DFT results

SnGe5Si2 [R3m, no. 160] | GFN1-xTB (tight binding) | volume: 24.6 Å³/atom
YRhC2 [Amm2, no. 38], +2% uniaxial strain along [010] | hybrid DFT (HSE06) | volume: 13.3 Å³/atom